- Fm-3m Pd(111) on P63/mmc Al5C3N(0001): r2SCAN+rVV10 (remark: this method failed a lab check: work of separation) ideal work of separation (W_sep) 2.17 J/m2